CrOF (space group P21/c)
functional: hybrid DFT (HSE06)
calculated minimum direct band gap: 4.07 eV

TaNaSiO5 (space group C2/c)
functional: hybrid DFT (HSE06)
calculated minimum direct band gap: 5.52 eV
calculated band gap including spin-orbit coupling: 5.44 eV
calculated lowest direct energy gap with spin–orbit effects: 5.47 eV

BaMn3P3O12 (space group Imma)
functional: hybrid DFT (HSE06)
calculated minimum direct band gap: 1.37 eV

ScAcTeO6 (space group P312)
functional: DFT (r2SCAN)
calculated minimum direct band gap: 3.66 eV
calculated band gap including spin-orbit coupling: 3.61 eV

SrCaFeP2O8 (space group P-1)
functional: hybrid DFT (HSE06)
calculated minimum direct band gap: 4.04 eV

PuO2Cl2 (space group Pnma)
functional: hybrid DFT (HSE06)
calculated minimum direct band gap: 2.44 eV

MoCs2Br5Cl (space group Fmm2)
functional: hybrid DFT (HSE06)
calculated minimum direct band gap: 1.32 eV

SrFe2O7B2 (space group R32)
functional: r2SCAN+U
calculated minimum direct band gap: 3.40 eV

CoBPO4(OH)2 (space group P3121)
functional: hybrid DFT (HSE06)
calculated minimum direct band gap: 5.07 eV

Sr2MnAmO6 (strontium manganese americium oxide) (space group Fm-3m)
functional: hybrid DFT (HSE06)
calculated minimum direct band gap: 2.32 eV

vacancy-ordered double perovskite WCs2Cl6
functional: hybrid DFT (HSE06)
calculated minimum direct band gap: 1.50 eV

OsCsO3N (space group Pnma)
functional: hybrid DFT (HSE06)
calculated minimum direct band gap: 4.40 eV
calculated band gap including spin-orbit coupling: 4.28 eV
calculated lowest direct energy gap with spin–orbit effects: 4.35 eV

Cs3Rb3Zn2O5 (cesium rubidium zinc oxide) (space group Cm)
functional: hybrid DFT (HSE06)
calculated minimum direct band gap: 3.06 eV
calculated band gap including spin-orbit coupling: 2.96 eV

Ho4Zr3O12 (holmium zirconium oxide) (space group P-1)
functional: DFT (r2SCAN)
remark: 4f levels left out
calculated minimum direct band gap: 4.89 eV

AgZn2F6 (silver zinc fluoride) (space group C2/m)
functional: hybrid DFT (HSE06)
calculated minimum direct band gap: 2.29 eV

KCuPdO2 (potassium copper palladium oxide) (space group Imma)
functional: DFT (r2SCAN)
calculated minimum direct band gap: 1.93 eV